Computed values

With Boltzmann equation in r²SCAN+rVV10, we obtain for Cu2HgSiTe2Se2 (Fmm2) a fractional contribution of intermode tunnelling to κph at T = 300 K from the phonon Boltzmann equation in r2SCAN of 10.72 %, a max-to-min anisotropy ratio of the phonon thermal conductivity at 300 K from r²SCAN BTE calculations of 1.38, a r2SCAN BTE phonon thermal conductivity κph in the direction of poorest heat conduction at 300 K of 0.76 W/m-K, a mean phonon Γ/ω at 300 K (r2SCAN BTE) of 4.23 % and a direction-averaged lattice contribution to the thermal conductivity at 300 K from Boltzmann transport theory at the r2SCAN level of 0.94 W/m-K. With Boltzmann equation in r²SCAN, we obtain for pyrochlore Mn2In2O7 a fractional contribution of intermode tunnelling to κph at T = 300 K from the phonon Boltzmann equation in r2SCAN of 27.00 % and an average frequency-normalised phonon broadening at 300 K at the r2SCAN level of 4.8 %. In experiments on GeTe (rhombohedral, R3m), the thermal conductivity is 3.37 W/(m K) (polycrystal, 7.8e+20 carriers per cm³, 298 K, lattice part). With Boltzmann equation in r²SCAN+D4, we obtain for germanium(II) telluride (Pnma) a fractional contribution of intermode tunnelling to κph at T = 300 K from the phonon Boltzmann equation in r2SCAN of 2.02 %, a direction-averaged lattice contribution to the thermal conductivity at 300 K from Boltzmann transport theory at the r2SCAN level of 3.02 W/m-K, a mean relative phonon linewidth at 300 K (dispersion-corrected r2SCAN) of 1.1 %, a r2SCAN BTE phonon thermal conductivity κph in the direction of poorest heat conduction at 300 K of 0.87 W/m-K and a ratio of the largest to the smallest principal lattice thermal conductivity at 300 K in r2SCAN with van der Waals interactions of 6.8. Calculations on chalcopyrite BeSiAs2 (I-42d) with Boltzmann equation in r²SCAN yield a fractional contribution of intermode tunnelling to κph at T = 300 K from the phonon Boltzmann equation in r2SCAN of 0.37 %, a max-to-min anisotropy ratio of the phonon thermal conductivity at 300 K from r²SCAN BTE calculations of 1.01, a r2SCAN BTE phonon thermal conductivity κph in the direction of poorest heat conduction at 300 K of 123.45 W/m-K, a mean phonon Γ/ω at 300 K (r2SCAN BTE) of 0.21 %, a direction-averaged lattice contribution to the thermal conductivity at 300 K from Boltzmann transport theory at the r2SCAN level of 123.88 W/m-K and an isotropically averaged lattice contribution to the thermal conductivity for a crystallite size of 50 nm at 300 K (DFT, r2SCAN) of 18.1 W/m-K. Calculations on AgMg2InTe4 (silver magnesium indium telluride) (I-42m) with Boltzmann equation in r²SCAN yield a fractional contribution of intermode tunnelling to κph at T = 300 K from the phonon Boltzmann equation in r2SCAN of 2.48 %, a max-to-min anisotropy ratio of the phonon thermal conductivity at 300 K from r²SCAN BTE calculations of 1.07, a r2SCAN BTE phonon thermal conductivity κph in the direction of poorest heat conduction at 300 K of 2.68 W/m-K, a mean phonon Γ/ω at 300 K (r2SCAN BTE) of 1.56 % and an average κL (r2SCAN, 300 K) of 2.8 W/m-K. Calculations on Al2CS (I-42d) with Boltzmann equation in r²SCAN yield a fractional contribution of intermode tunnelling to κph at T = 300 K from the phonon Boltzmann equation in r2SCAN of 0.40 %, a max-to-min anisotropy ratio of the phonon thermal conductivity at 300 K from r²SCAN BTE calculations of 1.12, a r2SCAN BTE phonon thermal conductivity κph in the direction of poorest heat conduction at 300 K of 62.20 W/m-K, a mean phonon Γ/ω at 300 K (r2SCAN BTE) of 0.29 % and an average κL (r2SCAN, 300 K) of 64.6 W/m-K. Calculations on NiPtF6 (nickel platinum fluoride) (R-3) with Boltzmann equation in r²SCAN yield a fractional contribution of intermode tunnelling to κph at T = 300 K from the phonon Boltzmann equation in r2SCAN of 2.00 % and a mean phonon Γ/ω at 300 K (r2SCAN BTE) of 2.30 %. With Boltzmann equation in r²SCAN, we obtain for AgTe2 (Pa-3) a fractional contribution of intermode tunnelling to κph at T = 300 K from the phonon Boltzmann equation in r2SCAN of 19.80 % and a mean phonon Γ/ω at 300 K (r2SCAN BTE) of 6.95 %. With Boltzmann equation in r²SCAN+rVV10, we obtain for ordered Ga0.5Al0.5Sb (I-42d) a fractional contribution of intermode tunnelling to κph at T = 300 K from the phonon Boltzmann equation in r2SCAN of 0.37 %, a max-to-min anisotropy ratio of the phonon thermal conductivity at 300 K from r²SCAN BTE calculations of 1.08, a r2SCAN BTE phonon thermal conductivity κph in the direction of poorest heat conduction at 300 K of 39.72 W/m-K, a mean phonon Γ/ω at 300 K (r2SCAN BTE) of 0.43 % and a direction-averaged lattice contribution to the thermal conductivity at 300 K from Boltzmann transport theory at the r2SCAN level of 41.76 W/m-K. With Boltzmann equation in r²SCAN, we obtain for AgCu2SbS4 (I-42m) a fractional contribution of intermode tunnelling to κph at T = 300 K from the phonon Boltzmann equation in r2SCAN of 8.96 % and an average frequency-normalised phonon broadening at 300 K at the r2SCAN level of 3.3 %. Calculations on Mg3Nb2O8 (C2/m) with Boltzmann equation in r²SCAN yield a fractional contribution of intermode tunnelling to κph at T = 300 K from the phonon Boltzmann equation in r2SCAN of 4.16 %, a max-to-min anisotropy ratio of the phonon thermal conductivity at 300 K from r²SCAN BTE calculations of 1.21, a r2SCAN phonon thermal conductivity κph in the direction of poorest heat conduction at 300 K of 9.60 W/m-K, a mean phonon Γ/ω at 300 K (r2SCAN BTE) of 1.53 % and a direction-averaged lattice contribution to the thermal conductivity at 300 K from Boltzmann transport theory at the r2SCAN level of 10.67 W/m-K. Calculations on Sm2O2(CN2) (P-3m1) with Boltzmann equation in r²SCAN yield a fractional contribution of intermode tunnelling to κph at T = 300 K from the phonon Boltzmann equation in r2SCAN of 3.43 %, a max-to-min anisotropy ratio of the phonon thermal conductivity at 300 K from r²SCAN BTE calculations of 1.93, a r2SCAN BTE phonon thermal conductivity κph in the direction of poorest heat conduction at 300 K of 5.58 W/m-K, a mean phonon Γ/ω at 300 K (r2SCAN BTE) of 2.29 % and an average κL (r2SCAN, 300 K) of 9.04 W/m-K.